Simulation summary

Sc2InC MAX phase by r2SCAN → plasma frequency 4.03 eV, rms Fermi velocity ⟨v_F²⟩^(1/2) 6.59 ×10⁵ m/s, resistivity–mean free path product (ρλ) 25.8 ×10⁻¹⁶ Ω m², ħω_p,min 0.62 eV, Drude plasma energy (maximum over directions) 4.92 eV, electrical resistivity times electron mean free path (ρ·λ) for transport along the best axis 17.5 ×10⁻¹⁶ Ω m²
CeAcB12 [P4/mmm] by r2SCAN → occupation n_5d per Ce atom 1.6, centroid of the occupied Ce 5d PDOS (EF = 0) -4.68 eV, occupation n_4f per Ce atom 1.3, centroid of the occupied Ce 4f PDOS (EF = 0) -0.57 eV, occupation n_6d per Ac atom 1.7, centroid of the occupied Ac 6d PDOS (EF = 0) -5.55 eV
AmSF [P4/nmm] by r2SCAN → local magnetic moment on Am 5.68 μB, local magnetic moment on S -0.16 μB
Pd-Cu-Al compound Pd2CuAl3 [P-3m1, trigonal] by r2SCAN → reflection dip wavelength λ_dip 620 nm, reflectance at the dip minimum 43 %
Ba5Cr5O14 [C2/m] by r²SCAN+U shifted to the HSE06 gap → refractive index in the long-wavelength limit 2.08, high-frequency dielectric constant 4.34, refractive index n (λ = 589 nm) 2.33, long-wavelength Δn 0.181, birefringence at 589 nm 0.644, energy at which direct absorption first reaches 1 per micrometre 2.00 eV
Rb2CuCl3F [Amm2, orthorhombic] by r²SCAN+rVV10 shifted to the HSE06 gap → refractive index at 589 nm for light polarized along a 1.54, nb(589 nm) 1.71, RI at 589 nm (along c) 1.67
Li3Cr2NpS6 (lithium chromium neptunium sulfide) [C2/m, monoclinic] by r2SCAN → centre of gravity of the occupied S 3p states with respect to the top of the valence band -3.61 eV
C15H11N3O3 [P-1] by r²SCAN+rVV10 → average Bader volume of C 9.9 Å^3, average Bader volume of H 6.4 Å^3, average Bader volume of O 16.7 Å^3, average Bader volume of N 10.5 Å^3